PBEsol on HSE06 geometries gives a C interstitial paired with C on the Si site (C_i–C_Si) in 4H-silicon carbide (4H polytype, charge +1, spin 1/2, on the quasi-cubic site of Si, about Cs symmetry, nucleus: C with 4 Si at 1.88 to 1.89 Å, 4.24 Å from the atom with the most spin, mean of 2 alike) a carbon-13 contact hyperfine coupling of 10.9 MHz, a b(¹³C) (where A∥ = a + 2b) of 1.52 MHz and a spin density integrated over the atom's Voronoi cell of 0.016 electrons.